RbNiO6I (P312) was studied in PBEsol (remark: doubtful: two programs disagree under PBEsol), where its median energy of the optical transitions equals 3.510 eV.
Within GFN1-xTB (tight binding), W2SSe3 (C2/m) is found to have a volume of 18.4 Å³ per atom.
Within r2SCAN+D3(BJ), GeIBr2 (C2/m) is found to have an electron effective mass of 1.20 electron masses.
Within HSE06, LiZnCdGaSe4 (I-4) (+0.75% (110) biaxial strain) is found to have a theoretical band gap of 2.48 eV.
Within r2SCAN, La2Mo2C3 (C2/m) (-1.5% (100) biaxial strain) is found to have a volume of 16.3 Å³ per atom.
Within r2SCAN, CaYSe2 (Imma) is found to have a density of 4.811 g/cm³, a mean distance to the nearest neighbour of 2.905 Å, a lattice constant a of 8.222 Å, a lattice constant b of 11.65 Å and a lattice constant c of 8.268 Å.
Zr2PbP (P63/mmc) was studied in BLYP, where its theoretical band gap equals 0.00 eV.
Within OFR2, In2CuMnS4 (Pmm2) (remark: doubtful: it includes the strain energy of another functional's geometry) is found to have an energy relative to the I-42m order of 6.269 meV/atom.